Calculated properties

Compound, Space group, Functional, Remark, Result
Ga2MoV3C2, P3m1, r²SCAN, -, magnetisation μ0M 0.041 T; degree of spin polarisation at the Fermi energy 7 %
Pr2Co6Al19, C2/m, r²SCAN, -, "lightness in the CIE L*a*b* color space 76; CIE 1976 a* coordinate 0.00; colour coordinate b* 1; CIE 1976 a,b chroma 1"
HoCe2K3S6, C2/m, r2SCAN+rVV10, 4f levels left out, formation energy relative to the convex hull 6 meV/atom; crystallographic density Dx 3.87 g/cm^3; total magnetic moment without the Ho 4f contribution 0.00 μB per formula unit
NbAgS3, P-1, r2SCAN + spin-orbit coupling, -, spin splitting of the valence band 0.00 meV; valence-band spin-splitting strength αv 0.00 eV Å; spin-splitting energy ΔE (CB) 0.00 meV; spin-splitting coefficient α for conduction electrons 0.00 eV Å
Ag3MoBr2Cl6, C2/m, HSE06, -, maximum absolute local magnetic moment on Mo (atomic-sphere integration) 1.79 μB; maximum absolute local magnetic moment on Ag (atomic-sphere integration) 0.25 μB; maximum absolute local magnetic moment on Br (atomic-sphere integration) 0.22 μB
Be(NO3)2·4H2O, I-42d, r2SCAN+rVV10 shifted to the HSE06 gap, -, ordinary index no at 589 nm (E ⊥ c) 1.59; refractive index along the c axis at 589 nm 1.38
Pd2Ni3Ti4, C2/m, r²SCAN, -, second-order elastic constant C11 253 GPa; second-order elastic constant C12 142 GPa; second-order elastic constant C13 127 GPa; second-order elastic constant C22 200 GPa; second-order elastic constant C23 162 GPa; second-order elastic constant C33 218 GPa
Sn8IrCa4, Pmm2, r²SCAN, -, first-neighbor distance r(Ir–Sn) 2.57 Å; shortest Sn–Sn bond length 2.92 Å; first-neighbor distance r(Ca–Sn) 3.19 Å